Simulation summary

## Y3PTe2, (10-10)-oriented film, about 11 Å thick (on the ordered crystal's own axes), with Se for the outermost Te
HISS results
DOS near EF (about ±0.2 eV): 0.437 states/eV per atom

## TaS2 (space group No. 166)
SCAN+rVV10 results
DOS near EF (about ±0.4 eV): 0.432 states/eV per atom

## Sc2AsPO8 (space group No. 38)
LDA results
hole effective mass (harmonic mean over directions): 2.148 m0

## Ga4Se3S (space group No. 8), two-dimensional structure, 1 layer
r2SCAN results
remark: doubtful: it includes the strain energy of another functional's geometry
E_f: -0.71 eV per atom